Computed values

Within r2SCAN meta-GGA, fluorine interstitial (F_i) in a-In-Ga-Zn-O with In:Ga:Zn = 1:2:1 (-1 charge state, F as fluoride coordinated to Ga (1.87 Å) and In (2.18 Å)) (remark: a learned potential made the glass) is found to have a highest defect-mode frequency in the harmonic, fixed-host approximation of 493 cm-1 and a Bader charge on that F atom of -0.79 e.

Within r2SCAN meta-GGA, F on O's site in amorphous In-Ga-Zn oxide (In:Ga:Zn = 1:4:1) (charge +1, as a fluoride ion, with F bonded to Ga at 1.91 Å, In at 2.44 Å) (remark: a learned potential made the glass) is found to have a highest defect-mode frequency in the harmonic, fixed-host approximation of 383 cm-1 and a Bader charge on that F atom of -0.80 e.

Within r2SCAN meta-GGA, fluorine substituting for oxygen in amorphous indium gallium zinc oxide (In:Ga:Zn = 2:2:1) (fluoride-type F with three In nearest neighbors (2.14, 2.23, 2.40 Å), defect in the +1 state) (remark: a learned potential made the glass) is found to have a highest defect-mode frequency in the harmonic, fixed-host approximation of 381 cm-1 and a Bader charge on that F atom of -0.79 e.